{"formula": "TaSi2", "sg": "P6222", "case": "(0001) surface, C40 structure, 19.7 Å slab, relaxed in the 1×1 cell, cut between atomic planes 2.19 Å apart, with Ta and Si outermost on both sides, for the Si atom 2.25 Å below the outermost atom", "xc": "r²SCAN", "outward displacement from the bulk site [Å]": 0.02, "lateral displacement from the bulk site [Å]": 0.02, "Bader charge [e]": -0.46, "shortest Si-Ta distance [Å]": 2.518}
{"formula": "wurtzite AlN", "case": "Ni-on-Al substitution (Ni_Al), charge -2, 1 unpaired electron, no free-carrier scattering, 1e20 defects/cm³", "xc": "PBEsol (partly with r2SCAN force constants) + T-matrix and Boltzmann transport", "remark": "the same calculation in r2SCAN missed its lab check on dopants that give free carriers; the defect's scattering is probably a little low; leaves out scattering by the defect's spin or reorientation; sensitive to a small gap between the defect's levels", "mean phonon-defect scattering rate (2 THz) [ns⁻¹]": 2.0, "mean phonon-defect scattering rate (3 THz) [ns⁻¹]": 290, "mean phonon-defect scattering rate (4 THz) [ns⁻¹]": 72, "mean phonon-defect scattering rate (6 THz) [ns⁻¹]": 110, "mean phonon-defect scattering rate (8 THz) [ns⁻¹]": 140, "mean phonon-defect scattering rate (12 THz) [ns⁻¹]": 130}
{"formula": "Cd-doped GaAlAs2 (P-4m2, 1.4×10²¹ cm⁻³, 12.5% of Ga sites substituted)", "case": "ordered alloy, periodic array of neutral dopants, at the undoped r2SCAN lattice, no spin-orbit coupling", "xc": "TASK on r2SCAN geometries", "remark": "the same calculation in HSE06 missed its lab check", "optical effective mass (undoped host with as many holes in rigid bands) [m_e]": 0.503, "unscreened plasma energy (undoped host with as many holes in rigid bands) [eV]": 1.94}
{"formula": "cubic Ir", "sg": "Fm-3m", "case": "(111) cleavage through a layer of substitutional Sn on Ir sites, 3.91 Sn per nm² or 1 per 4 primitive cells of the plane, neutral cell, cut between atomic planes 2.22 Å apart", "xc": "RPBE on rescaled r2SCAN geometries", "remark": "not checked against measurements", "relaxed work of separation (both faces together) [J/m²]": 3.12}
{"formula": "reaction Co(Me-amd)2(g) + SiHCl3(g) → CoSi(s) + 2 CH3NCNCH3(g) + C2H4(g) + 3 HCl(g)", "case": "Me-amd: N,N'-dimethylacetamidinate", "xc": "rev-vdW-DF2", "remark": "this method missed its lab check, putting depositions too far uphill", "reaction free energy with each gas at 1 bar (200 °C) [eV]": 0.26}
{"formula": "monoclinic Ga2O3", "case": "Ti–Zn complex (Ti_Ga–Zn_Ga), charge +1, spin 1/2, on the Ga site with 4 O at a mean 1.84 Å and the Ga site with 6 O at a mean 2.00 Å, about C1 symmetry, nucleus: Zn with 4 O at 1.90 to 1.99 Å, part of the defect, 1.99 Å from the atom with the most spin", "xc": "DD-PBE0 on HSE06 geometries", "quadrupole coupling eQVzz/h of ⁶⁷Zn [MHz]": 21.5, "net spin on the atom (in its Voronoi cell) [electrons]": 0.003}
{"formula": "tetragonal ordered In0.5Al0.5P", "sg": "P-4m2", "case": "B-on-P substitution (B_P), with the pure elements as reservoirs", "xc": "HSE06", "remark": "not checked against measurements", "formation energy with Fermi level in mid gap [eV]": 3.35, "most stable charge with Fermi level in mid gap [e]": -2, "formation energy with Fermi level at valence band top (charge 0) [eV]": 4.10, "formation energy with Fermi level at valence band top (charge -1) [eV]": 4.60, "formation energy with Fermi level at valence band top (charge -2) [eV]": 5.61}
{"formula": "a-In-Zn-O (cation ratio In:Zn = 1:5)", "case": "Zn atom (bonded to 4 O; 3.97 Å from the defect) at an O vacancy holding two H (charge 0; as two H on metals; the missing O was bonded to 4 Zn; nearest metals Zn at 1.9 Å, Zn at 1.9 Å, Zn at 2.3 Å, Zn at 2.4 Å and Zn at 3.1 Å)", "xc": "r²SCAN", "remark": "not checked against measurements; a learned potential made the glass; with the core hole its sign may differ", "initial-state Zn 1s binding-energy shift (relative to its element's mean in the defect-free film) [eV]": -0.58, "initial-state Zn 1s binding-energy shift (relative to the same atom without the defect) [eV]": -0.30}
{"formula": "(0001) surface of LaF3", "case": "reaction La* + F* + Htfac(g) → La(tfac)* + HF(g) (tfac = trifluoroacetylacetonate) at a top La atom (originally bonded to 9 F), 1.33 nm² cell", "xc": "rev-vdW-DF2//r2SCAN+rVV10", "remark": "not checked against measurements", "reaction energy of the ligand's uptake [eV]": -0.06}
{"formula": "PdCl2 (bulk)", "sg": "Pnnm", "case": "etch reaction PdCl2(s) + 2 Hacac(g) → Pd(acac)2(g) + 2 HCl(g)", "xc": "RPBE//r2SCAN+rVV10", "remark": "only r2SCAN+rVV10 has a lab check's verdict", "overall reaction energy per atom removed [eV]": 0.63}
{"formula": "amorphous In-Ga-Zn oxide (In:Ga:Zn = 2:1:3)", "case": "O atom (neighbours Ga at 1.85 Å (which has 4 O), In at 2.03 Å (4 O), In at 2.18 Å (5 O); 2.21 Å from the defect) at an O vacancy (charge +2; the missing O was bonded to 3 In and 1 Ga; nearest metals In at 2.2 Å, In at 2.3 Å, In at 2.5 Å, Ga at 2.6 Å and Ga at 3.1 Å), 1 eV broadening, energy scale calibrated to ZnO's measured peak", "xc": "r2SCAN with half a core hole", "remark": "such values missed their lab check; a learned potential made the glass", "onset of the O K-edge absorption (where the cross-section reaches 0.25 Mb) [eV]": 531.19, "centroid of the O K-edge absorption (over 528 to 548 eV) [eV]": 538.79, "peak energy of the O K-edge absorption (1st of 4 peaks) [eV]": 532.9, "peak energy of the O K-edge absorption (2nd of 4 peaks) [eV]": 534.8, "peak energy of the O K-edge absorption (3rd of 4 peaks) [eV]": 537.4, "peak energy of the O K-edge absorption (4th of 4 peaks) [eV]": 543.6}
{"formula": "pristine Mo(110) slab", "case": "band of the in-plane vibration of H bonded to three Mo (mixed with the up-and-down vibration of H bonded to three Mo; 2 modes per cell) at the reacting site after the step SiH4 → SiH3* + H*, 1.1 nm² cell", "xc": "rev-vdW-DF2", "remark": "not checked against measurements; the product may have lower forms", "infrared intensity (per cell, field normal to the surface) [km/mol]": 0.1}
{"formula": "tetragonal NbAl3", "sg": "I4/mmm", "case": "vacancy-mediated Ga diffusion, on Al's site, paired with a vacancy of Al", "xc": "r²SCAN", "Bader charge of Ga (at the transition state) [e]": -0.83, "magnetic moment of Ga (at the transition state) [μB]": 0, "relaxation volume (at the transition state) [Å³]": -1.4, "shortest Ga-Al distance (at the transition state) [Å]": 2.69, "shortest Ga-Nb distance (at the transition state) [Å]": 2.83}
{"formula": "h-BN", "case": "O–O complex (O_N–O_N), at the measured lattice, charge -1, C1 symmetry, atom: the defect's O with the shorter distance to its nearest B, with 2 B as neighbours", "xc": "RPBE", "single-atom (Einstein) wavenumber (stiffest axis, with all other atoms held) [cm-1]": 941}
{"formula": "MgAl2O4 spinel", "sg": "Fd-3m", "case": "Si on O's site", "xc": "r²SCAN", "remark": "this charge state isn't settled", "Bader charge of the Si atom (defect charge +5) [e]": 2.74, "Bader charge of the Si atom (defect charge +4) [e]": 1.68, "Bader charge of the Si atom (defect charge +1) [e]": -0.82, "Bader charge of the Si atom (defect charge 0) [e]": -1.47, "Bader charge of the Si atom (defect charge -1) [e]": -2.13, "Bader charge of the Si atom (defect charge -2) [e]": -2.77}
{"formula": "orthorhombic Hf0.5Zr0.5O2 film between (001)-oriented tungsten electrodes", "case": "O atom (bonded to 2 Hf at 2.09 to 2.10 Å and 2 Zr at 2.16 to 2.49 Å; 2.4 Å from the defect's centre; 3.5 Å into the orthorhombic Hf0.5Zr0.5O2 from the electrode's outer plane that the polarization points towards) at an O vacancy (4.1 Å into the orthorhombic Hf0.5Zr0.5O2 from the electrode's outer plane that the polarization points towards) in a stack", "xc": "LAK ΔSCF on r2SCAN geometries", "remark": "atoms' shifts narrowly missed their lab check; one small model of the interface; the oxide's binding energies are probably too high", "core-level O 1s binding energy (from the Fermi level, calibrated to one measured line) [eV]": 531.25}
{"formula": "A-La2O3", "case": "Ni-on-La substitution (Ni_La), charge -1, spin 1, about C3v symmetry, nucleus: O with 5 La at 2.41 to 2.81 Å, 3.56 Å from the atom with the most spin, mean of 3 alike", "xc": "r2SCAN on HSE06 geometries", "remark": "in a test radical the isotropic part was over 25% off the all-electron value", "isotropic ¹⁷O hyperfine coupling a [MHz]": -0.63, "axial ¹⁷O hyperfine coupling b (A∥ = a + 2b) [MHz]": -0.55}
{"formula": "amorphous mixed oxide of indium, gallium and zinc in the atomic proportions 1:1:4", "case": "O atom (bonded to 1 Ga and 2 Zn; 2.90 Å from the defect) at an O vacancy with one H 3.6 Å away (charge -1; as H on metal; the missing O was bonded to 2 In and 2 Zn; the metals nearest to the vacant site are In at 1.8 Å, In at 2.1 Å, Zn at 2.3 Å, Zn at 2.4 Å and In at 3.5 Å)", "xc": "LAK on r2SCAN geometries", "remark": "such values missed their lab check; a learned potential made the glass; it may ionize in a larger cell; metals trap two of the electrons, and in HSE06 such forms are almost never as stable as charge +1", "quadrupole coupling C_Q of ¹⁷O [MHz]": 4.52}
{"formula": "free-standing HfO2 slab (parent phase: polar orthorhombic Pca21, orientation: (011), cation layers: 8)", "case": "polar axis c, with 1 × (O replaced by 2 Cl) on each face per 37 Å² cell", "xc": "PBEsol on r2SCAN+rVV10 geometries", "remark": "not checked against measurements; includes the effect of the field from its faces' net charge; the bare film is only metastable; it may have no barrier to the lower form; only metastable", "energy change from the bare film (per O replaced by 2 Cl, taking up HCl and giving off H2O, negative if favorable) [eV]": -2.209}
{"formula": "conversion of the ring species cyclo[CH(SiH3)CHCHCHCH]* to cyclo[CH(SiH2)CHCHCHCH]* with release of H* onto Si/Ti-terminated Ti5Si3(0001)", "xc": "RPBE//rev-vdW-DF2", "remark": "the program warned about an electronic state; it probably has a faster way to split", "activation barrier from the adsorbed reactant [eV]": 0.56, "energy of the transition state relative to the gas-phase reactant [eV]": -1.08}
{"formula": "La-doped HfO2/SiO2 on Si(001)", "case": "O atom (bonded to 2 Hf at 2.00 to 2.01 Å and 1 La at 2.32 Å; 4.9 Å from the defect's centre; 2.3 Å into the amorphous HfO2 from the SiO2/HfO2 interface nearest the channel's upper face) at an O vacancy with added H (charge +1; at the SiO2/HfO2 interface nearest the channel's upper face) in a stack", "xc": "PBEsol ΔSCF on HSE06 geometries", "remark": "atoms' shifts narrowly missed their lab check; one small model of the interface; includes a wider rearrangement of the stack; atoms move off their sites; includes this model's interface dipole", "core-level O 1s binding-energy shift (relative to the mean line inside the amorphous SiO2 on the channel's upper face without the defect) [eV]": -2.25, "initial-state part of the O 1s shift (relative to the mean line inside the amorphous SiO2 on the channel's upper face without the defect) [eV]": -0.98, "final-state (screening) part of the O 1s shift (relative to the mean line inside the amorphous SiO2 on the channel's upper face without the defect) [eV]": -1.27}
{"formula": "monoclinic ZrO2", "sg": "P21/c", "case": "Ge–Si complex (Ge_Zr–Si_Zr), charge -2, atom: Si with 4 O at 1.62 to 1.69 Å, part of the defect", "xc": "r²SCAN", "Bader charge of Si (ground state) [e]": 3.18}
{"formula": "Mg+Mo co-substituted rocksalt GaN (cation-site fractions: 25% Mg, 8.33% Mo)", "case": "stress-free, one quasi-random Ga32Mg12Mo4N48 cell", "xc": "r²SCAN", "remark": "not checked against measurements", "lattice constant a [Å]": 4.276}
{"formula": "cubic AuAl2", "sg": "Fm-3m", "case": "unsupported nanowire of diameter 0.96 nm with its axis along [100], made, 24 atoms per repeat, as Al16Au8, 300 K, current along the wire", "xc": "PBEsol on rescaled r2SCAN geometries", "remark": "not checked against measurements", "ballistic conductance (Fermi level shifted by -0.2 eV) [G₀]": 6.26, "ballistic conductance (Fermi level shifted by -0.1 eV) [G₀]": 4.74, "ballistic conductance (Fermi level shifted by +0.1 eV) [G₀]": 4.26, "ballistic conductance (Fermi level shifted by +0.2 eV) [G₀]": 3.21}